Computed values

Crystal & Case & Theory & Remark & Coverage-induced shift of the transition-state energy from its clean-surface value, both relative to the gas phase [eV] \\
\hline
reaction cyclo[C(C)CCHC(CC)CHCH]* → CCHC(CC)CHCHCC* on Ru(0001) precovered with 9.8 O per nm² & surface cell area 1.02 nm² & RPBE//rev-vdW-DF2 & - & 4.12 \\
surface reaction N2H4* → NH2NH* + H* over Rh(111) in the presence of 1.9 adsorbed acac groups per nm² & 1.57 nm² cell, acac: acetylacetonate & r2SCAN+rVV10//rev-vdW-DF2 & the same calculation in rev-vdW-DF2 missed its lab check on clean surfaces' barriers; the barrier may be too high, as the path starts above the reactants' lowest state; the slab's lower magnetic state isn't used; the clean surface's cell may differ in width & -0.01 \\
decomposition of NH3* to NH2* + H* on the (110) surface of molybdenum precovered with ethylbenzene at 1.1 molecules per square nanometer & 1.75 nm² cell, PhEt: ethylbenzene & optB88-vdW//rev-vdW-DF2 & the same calculation in rev-vdW-DF2 missed its lab check on clean surfaces' barriers; the clean surface's cell may differ in width & 0.10 \\
the reaction N2H4* → NH2NH* + H* on Ir(111) precovered with 7.8 NH per nm² & 1.03 nm² cell & RPBE//rev-vdW-DF2 & - & 1.20 \\